DFT results

| Compound | Space group | Case | lab value | Theory | Remark | Result |
|---|---|---|---|---|---|---|
| chalcopyrite zinc tin arsenide | I-42d | sodium on the zinc site (Na_Zn), site fraction 1/8 | undoped ZnSnAs2 (I-42d): band gap 0.7 eV | HSE06 | - | calculated largest E_g near the Fermi energy 0.396 eV; calculated E_LUMO − E_HOMO 0.000 eV; largest atomic spin magnetic moment 0.111 Bohr magnetons |
| orthorhombic Ba2SnBi2(100) surface | Cmc2_1 | 9.4 Å thick film | - | HSE06 | - | EA 2.38 eV |
| HfPtSe2Te2 | P-3m1 | - | - | BEEF-vdW | - | DOS near E_F (about ±0.4 eV) 0.209 states/eV per atom |
| TiVRhGa | F-43m | Ag substituting for Rh, 1 in 8 | - | r²SCAN | - | net μ_spin per cell 25.94 Bohr magnetons; largest atomic spin magnetic moment 2.498 Bohr magnetons |
| Ta2WCo9 | - | (0001) slab, thickness ≈ 12 Å, indexed as {111} in the underlying cubic cell, Ru substituted for the outermost Co | - | r²SCAN | - | workfunction 5.29 eV |
| orthorhombic VFe14Ir | Cmmm | neutral vanadium-on-iron antisite (site 2 of 6), 32 atoms per supercell, pure elements as reference | - | vdW-DF2 | doubtful: it includes the strain energy of another functional's geometry | defect formation energy -0.39 eV |
| Au4In2SnSb | Pmm2 | - | - | HSE06 | - | formation enthalpy -0.12 eV/atom |
| tetragonal Ba2Ag3ZnAl4 | P-4m2 | neutral silver-on-aluminum antisite (Ag_Al) (site 1 of 3), 40 atoms per supercell, pure elements as reference | - | optPBE-vdW | doubtful: it includes the strain energy of another functional's geometry | defect formation energy 0.26 eV |
| hexagonal CaVB4 | P6/mmm | titanium on the vanadium site (Ti_V), site fraction 1/4 | - | r²SCAN | - | a 3.059 angstrom; c 7.262 angstrom; average distance from the dopant site to its 12 nearest neighbors 2.350 angstrom; volume change per atom 1.389 % |
| LaPdGe2 | - | (001) slab, thickness ≈ 9 Å, Lu substituted for the outermost La | - | PBEsol | - | calculated band gap 0.00 eV |
| tetragonal ZrW4Mo5 | P4/mmm | - | - | r²SCAN | - | a 3.179 angstrom; c 16.11 angstrom; D_calc 13.32 g/cm^3; average distance from each atom to its closest neighbor 2.737 angstrom; min. internuclear distance 2.703 angstrom |
| trigonal Ru3Co2Ni(11-20) surface | P3m1 | 6.6 Å thick film | - | LDA | - | calculated band gap 0.00 eV |